Calculations on substitutional P on Ir sites at the IrAl(110)/TaN(0001) interface (WC-type TaN, Ta-terminated) (energetically preferred site, 1.14 nm² of interface per solute atom, 9:16 surface cells matched at 5.9°, mismatch strain of -0.4% and -4.2% taken up by TaN) with r2SCAN (remark: an idealized interface, with no sites tried inside the TaN) yield a smallest P-Al spacing around the P solute of 2.38 Å, a smallest P-Ta spacing around the P solute of 2.46 Å, a smallest P-Ir spacing around the P solute of 2.50 Å, a q$_{Bader}$ of the P solute of -1.73 e and a Voronoi volume of the P solute of 14.4 Å^3.